Computed values

formula; symmetry; theory; formation energy per atom [eV/atom]
RbVMoCl6; P1; r2SCAN+U+rVV10; -1.6
CuCoSnS4; Imma; r²SCAN; -0.5
Li4Ba3Sn8; C2/m; r²SCAN; -0.6
SrZr4(PO4)6; R-3; r²SCAN; -3.0